DFT results

According to r²SCAN ΔSCF, a vacancy on the phosphorus sublattice complexed with cadmium at the gallium position (V_P–Cd_Ga) in zinc blende gallium monophosphide (charge 0, atom: P with 3 Ga at 2.33 to 2.36 Å and 1 Cd at 2.65 Å, 2.6 Å from the defect) (remark: such values missed their lab check, which had only other elements; one k-point can split like atoms by about 0.3 eV) has a P 2p binding energy shift with respect to the pristine bulk of -0.51 eV, an initial-state P 2p binding-energy shift with respect to the pristine crystal of -0.42 eV and a screening contribution to the P 2p binding-energy shift with respect to the pristine crystal of -0.09 eV.